Computed values

Within r2SCAN, wurtzite GaN with 16.7% Zn and 16.7% Si on the cation sublattice ((0001)-oriented film at 0% biaxial strain, single Ga32Zn8Si8N48 special quasirandom structure) (remark: not checked against measurements) is found to have a static relative permittivity ε_r normal to c at constant strain of 10.02 and a static k value along c at fixed strain of 10.99.

Within PBEsol, wurtzite Al0.75Sc0.25N with 2.08% Ca and 2.08% Zr on the cation sublattice (fully relaxed, single Al34Sc12ZrCaN48 SQS) is found to have a static relative permittivity ε_r normal to c at constant strain of 9.89 and a static k value along c at fixed strain of 13.30.